r2SCAN gives Zn2MgRb2Si2H10 [P-1, No. 2] a bulk elastic modulus of 24 GPa. r2SCAN+rVV10 predicts that NaLiAc2O2Te2 [P4/nmm] has a bulk elastic modulus of 53 GPa.